With DFT (PBEsol), we obtain for Y₂AgZn₄Ga₃ (P-4m2, no. 115) a volume of 17.8 Å³/atom.
With DFT (PBEsol), we obtain for ScHfP2 (P4/mmm) (remark: without LO-TO splitting) a highest zone-center phonon frequency of 370 cm-1.
With r2SCAN meta-GGA, we obtain for YScCTe (P6₃mc, no. 186) (constrained to the YScCSe lattice) a bulk modulus of 147 GPa.
Calculations on Sc2Ag2Cu2InSn (P-4m2) with PET-MAD-S 1.6 (machine-learned potential) yield a bulk modulus of 88 GPa.
Calculations on Zr₂PdAu₃ (P4mm, no. 99) with DFT (PBEsol) yield a formation energy of -0.73 eV/atom.
With PBEsol+DMFT, we obtain for Cr2MoVN4 (P3m1) (P3m1 order with 9% unlike pairs) a largest lasting moment of a d shell in the paramagnet of 0.607 μB, a largest instantaneous moment of a d shell of 1.991 μB and a mass enhancement of the quasiparticles of 1.463.
With AM05, we obtain for Cu₂CoGaSe₄ (Fmm2, no. 42) (↑↑↓ spin order) a density of states within about 0.4 eV of the Fermi level of 0.592 states/eV per atom, a spin polarisation near the Fermi level of -3.91 %, a largest spin moment on one atom of 1.986 μB and an energy relative to the parallel start of -15.29 meV per Co atom.
Calculations on C₇H₇NO₂Se₄ (P2₁/c, no. 14) with r2SCAN+D3(BJ) yield a density of 2.817 g/cm³, a mean distance to the nearest neighbour of 1.285 Å, a lattice constant a of 6.391 Å, a lattice constant b of 4.038 Å, a lattice constant c of 41.38 Å and a β of the conventional cell of 90.33 °.
With HSE06 hybrid DFT, we obtain for Ta2O5 (C2/m) a mean electron effective mass of 0.72 m_e.
Calculations on Pb₆CdS₇ (I4/mmm, no. 139) with GW (G₀W₀@r2SCAN) yield a calculated smallest direct gap of 1.159 eV.
Calculations on Ta3TiC2Ge2 (P3m1) with r2SCAN meta-GGA yield a lattice constant a of 3.195 Å, a lattice constant c of 12.61 Å, a density of 11.32 g/cm³ and a mean distance to the nearest neighbour of 2.309 Å.
With DFT-LDA, we obtain for Ba₂Rh₂Zn (Immm, no. 71) a density of states within about 0.2 eV of the Fermi level of 0.390 states/eV per atom.
With DFT-LDA, we obtain for LaMoSbO₆ (P312, no. 149) (remark: doubtful: it includes the strain energy of another functional's geometry) a formation energy of -2.50 eV/atom.
Calculations on rocksalt ZnO (Fm-3m, no. 225) (uniaxial strain ∥ [111]: -0.5%) with r2SCAN meta-GGA yield an energy relative to the unstrained cell of 0.185 meV/atom and a uniaxial stress, positive in tension of -1.226 GPa.
With vdW-DF-C09, we obtain for ordered Zr₀.₅Ti₀.₅Se₂ (P2/m, no. 10) a density of states within about 0.2 eV of the Fermi level of 0.156 states/eV per atom.
With DFT (PBEsol), we obtain for Zr₆GeSb₂ (P-62c, no. 190) (remark: doubtful: a label or description may not fit the structure that was computed) an energy relative to the P-62m order with 50% unlike pairs of 78.21 meV/atom.
With rev-vdW-DF2, we obtain for BrI (Cmcm, no. 63) ((001)-plane biaxial strain: -2%) (remark: doubtful: it relaxed to a cell whose proportions differ from the given one's by over 8%) a volume of 35.1 Å³/atom.
With r2SCAN meta-GGA, we obtain for TaRuPt₄ (F-43m, no. 216) a formation energy of -0.05 eV/atom.
With DFT (PBEsol), we obtain for Ti₂Nb₄Mo₈AlAg (C2/m, no. 12) (uniaxial strain ∥ [100]: +1.6%) a density of states within about 0.4 eV of the Fermi level of 0.979 states/eV per atom, an energy relative to the unstrained cell of 2.715 meV/atom and a uniaxial stress, positive in tension of 3.474 GPa.
Calculations on Mo₂SnSe₆ (Cm, no. 8) (-2.4% biaxial strain in (001), no Poisson relaxation) with r2SCAN+D3(BJ) yield a mean distance to the nearest neighbour of 2.552 Å, a shortest distance from Mo to its first shell of neighbours of 2.488 Å and a longest distance from Mo to its first shell of neighbours of 2.588 Å.
Calculations on Ba₂PdIn₇ (P-4m2, no. 115) with MS0 (remark: doubtful: it includes the strain energy of another functional's geometry) yield a formation energy of -0.51 eV/atom.
With r2SCAN+D3(BJ), we obtain for HfZrVS₆ (P312, no. 149) a calculated band gap of 0.00 eV.
Calculations on Lu₃Sb₂Te (P6₃/mmc, no. 194) with TM yield a density of states within about 0.4 eV of the Fermi level of 0.316 states/eV per atom.
Calculations on CeAu₆Si₂ (P4/mmm, no. 123) with PBEsol+SOC yield a net magnetic moment of 0.07 μB/atom.